First-principles data

WCl6* + Si* → WCl5* + SiCl* on W(110) / harmonic transition-state theory on optB88-vdW//rev-vdW-DF2 (remark: the same calculation in rev-vdW-DF2 missed its lab check on barriers; the path may rise further; only an estimate, as no saddle converged) / log10 of the forward rate constant in site⁻¹ s⁻¹ at 200 °C and unit coverages 10.0 / log10 of the forward rate constant in site⁻¹ s⁻¹ at 300 °C and unit coverages 10.4 / log10 of the forward rate constant in site⁻¹ s⁻¹ at 400 °C and unit coverages 10.6 / log10 of the backward rate constant in site⁻¹ s⁻¹ at 300 °C and unit coverages -16.3
Mo(c-CCHCHCHCHCH)(CO)3 adsorbate on the (110) facet of Mo / optB88-vdW//rev-vdW-DF2 (remark: the same calculation in rev-vdW-DF2 missed its lab check) / energy of formation from Mo(s), CH4(g), H2O(g) and H2(g) 7.38 eV
InGaZnO4 with an amorphous structure, O atom (neighbours Ga at 1.93 Å (which has 4 O), Zn at 1.98 Å (5 O), Zn at 2.14 Å (4 O), In at 2.15 Å (6 O)), defect-free, quenched sample 3, 1 eV broadening, energy scale calibrated to ZnO's measured peak / LAK with a full core hole on r2SCAN geometries (remark: such values missed their lab check; a learned potential made the glass) / E_onset (O K-edge, σ = 0.25 Mb) 532.40 eV / O K-edge absorption centroid position in the 528–548 eV window 538.31 eV / energy of the 1st of 3 peaks in the oxygen K-edge X-ray absorption spectrum 534.4 eV / absorption peak position E_peak at the O K edge (peak 2 of 3) 539.3 eV / O K-edge absorption peak energy (3rd of 3 peaks) 545.1 eV
GaF3(01-12) (6-fold coordinated site), reaction Ga* + 3 F* + 2 HCl(g) → Ga vacancy + GaFCl2(g) + 2 HF(g) at a top Ga atom (originally bonded to 6 F), 2.01 nm² cell / RPBE//r2SCAN+rVV10 (remark: r2SCAN+rVV10 missed its lab check on which materials etch) / overall reaction energy per atom removed 1.30 eV
TiC (titanium monocarbide) (Fm-3m), V_Ti–B complex, B next to 4 C, host C displaced off the lattice sites / r2SCAN (remark: rough, from a coarse k-mesh) / relaxation volume -1.1 Å^3
amorphous Al2O3 film surface carrying 7.2 fluorine atoms per nm², ligand transfer F* + SiHCl(CH3)2 → Cl* + SiHF(CH3)2, which hands Cl to a top Al atom (originally bonded to 2 O and 2 F), 1.11 nm² cell / r2SCAN+rVV10 (remark: one patch of a glass that a learned potential made; the surface is metastable, as it has a lower form) / r(Cl-Al) at the TS, bond formed 2.23 Å / r(Si-F) at the TS, bond formed 1.91 Å / interatomic Si-Cl distance in the activated complex (bond cleaved by the reaction) 2.47 Å / interatomic F-Al distance in the activated complex (bond cleaved by the reaction) 1.82 Å / minimum possible magnitude of the TS imaginary frequency 140 cm^-1
monoclinic (P21/c) HfO2 with Mg on 3.12% of the cation sites and compensating vacancies on 1.56% of the O sites, clamped to the polar phase's (001) plane at -1% biaxial strain, in its own lowest orientation, one quasi-random Hf31MgO63 cell / r2SCAN+rVV10 / monoclinic angle β 98.4 ° / volume per cation site 33.58 Å^3 / mean in-plane stress (tensile positive) -5.4 GPa
polar orthorhombic (Pca21) HfO2 with Nd on 6.25% of the cation sites and compensating vacancies on 1.56% of the O sites, (001) film at -2% biaxial strain, one quasi-random Hf30Nd2O63 cell / HSE06 on r2SCAN+rVV10 geometries (remark: not checked against measurements; 4f levels left out) / computed energy gap (counting any defect levels) 5.0 eV
gas-phase electron-impact dissociative ionization e + SeH(NH2) → SeH⁺ + NH2 + 2e / PBE0-D3(BJ)//ωB97X-D3(BJ) (remark: not checked against measurements) / 0 K thermochemical limit for the reaction 12.11 eV
the reaction Co(CH3N(CH3)CH2CHN(CH3)CH3)* → Co* + CH3N(CH3)CH2CHN(CH3)CH3* on Co(0001) / RPBE//rev-vdW-DF2 / barrier height from the adsorbed reactant to the transition state 0.93 eV
monoclinic zirconium oxide (P21/c), C_O, charge -1, spin 1/2, on the O site with 4 Zr at a mean 2.21 Å, about C1 symmetry, nucleus: Zr with 6 O at 2.05 to 2.31 Å and 1 C at 2.28 Å, 2.28 Å from the atom with the most spin / HSE06 (remark: this charge is never the stable one) / f component of the site's PAW-sphere spin magnetisation 0.002 electrons
β-Si3N4(0001) with surface group densities of 6.0 nm⁻² for NH2 and 6.0 nm⁻² for NH, etch step (*N)2SnF2 + H2O(g) → (*N)SnF2(OH) + *NH (H2O breaking the Sn-N back bond; once the site has reacted with 1 HF; Sn in place of the reacting Si atom; the site also has a dative bond to *NH2), 1.50 nm² cell / transition-state theory on r2SCAN+rVV10 (remark: this method missed its lab check on barriers; a higher saddle may lie on the way) / log10(r/s⁻¹) for barrier crossing per vacant site from the gas at 1 Torr and 250 °C -3.3 / log10(r/s⁻¹) for barrier crossing per vacant site from the gas at 1 Torr and 600 °C -1.4 / log10 k (k in s⁻¹, reaction from the adsorbed state, 25 °C) -7.1 / log10 k (k in s⁻¹, reaction from the adsorbed state, 250 °C) 0.8 / log10 k (k in s⁻¹, reaction from the adsorbed state, 600 °C) 5.0